First-principles data

Crystal; Space group; System; Method; Remark; Activation energy of diffusion at a fixed vacancy concentration [eV]
TiC; Fm-3m; Pd migration by the vacancy mechanism, on C's site, paired with a vacancy of C; PBEsol on r2SCAN geometries; the same calculation in r2SCAN missed its lab check; 2.49
hexagonal NTa; P-6m2; vacancy-mediated rhodium diffusion, on N's site, paired with a vacancy of N; PBEsol on r2SCAN geometries; the same calculation in r2SCAN missed its lab check; 2.75